Al(111) with 1/4 ML of substitutional Zn in the topmost layer | r2SCAN+rVV10 (remark: the added element's arrangement is assumed) | d-band center of surface-layer Zn relative to the Fermi level -7.61 eV